Simulation summary

We ran MACE-MPA-0 (machine-learned potential) on the (110) face of zinc-blende indium bismuthide (d_slab = 11.9 Å) and found that its surface energy γ is 0.27 J/m2.
We ran DFT (PBEsol) on the (10-10) face of trigonal AuCuSn2 intermetallic (P-3m1) (d_slab = 7.3 Å) and found that its surface energy γ is 0.86 J/m2.
When the (11-20) face of alpha-lithium aluminum oxide (d_slab = 8.4 Å) is calculated with rSCAN (remark: doubtful: it includes the strain energy of another functional's geometry), the surface energy γ is 2.31 J/m2.
When the (11-20) face of hexagonal hafnium tungsten nitride HfWN2 (P-6m2) (d_slab = 8.7 Å) is calculated with r2SCAN meta-GGA, the surface energy γ is 2.65 J/m2.
We ran WC on the (10-10) face of hexagonal CoZn intermetallic (P63/mmc) (d_slab = 4.5 Å) (remark: doubtful: it includes the strain energy of another functional's geometry) and found that its surface energy γ is 1.91 J/m2.
When the (100) surface of AgInSe2 (P4/nmm) (3.9 Å film) is calculated with DFT (PBEsol), the surface energy γ is 0.17 J/m2.
When the (101) face of tetragonal dinickel boride (I4/mcm) (d_slab = 4.8 Å) is calculated with PET-OMat-S (machine-learned potential), the surface energy γ is 2.25 J/m2.
We ran SevenNet-l3i5 (machine-learned potential) on the (110) surface of Zr2CO (P4/mmm) (4.6 Å film) and found that its surface energy γ is 1.11 J/m2.
When the (001) face of orthorhombic perovskite strontium hafnate (Pnma) (d_slab = 8.6 Å) is calculated with DFT (PBEsol), the surface energy γ is 1.37 J/m2.
We ran PET-OMat-S (machine-learned potential) on the (010) surface of TiGeSi (Fdd2) (6.5 Å film) and found that its surface energy γ is 1.53 J/m2.
We ran MEAM (force field) on the (110) face of tetragonal CoNi intermetallic (P4/mmm) (d_slab = 6.9 Å) and found that its surface energy γ is 1.98 J/m2.
We ran DFT-LDA on the (001) face of orthorhombic Pb3SSe2 (Immm) (d_slab = 19.2 Å) (remark: doubtful: it includes the strain energy of another functional's geometry) and found that its surface energy γ is 0.54 J/m2.
When the (001) face of rutile-type iridium dioxide (d_slab = 6.4 Å) is calculated with rVV10 (remark: doubtful: it includes the strain energy of another functional's geometry), the surface energy γ is 2.52 J/m2.
When the (010) surface of WGeSi (Cmcm) (16.1 Å film) is calculated with DFT-LDA (remark: doubtful: it includes the strain energy of another functional's geometry), the surface energy γ is 2.28 J/m2.
When the (11-20) surface of wurtzite AlN (P63mc) (7.8 Å film) is calculated with DFT-LDA (remark: doubtful: it includes the strain energy of another functional's geometry), the surface energy γ is 2.54 J/m2.
We ran PET-MAD-S 1.6+D3(BJ) (machine-learned potential) on the (010) surface of NaBiS2 (Fdd2) (8.7 Å film) and found that its surface energy γ is 0.45 J/m2.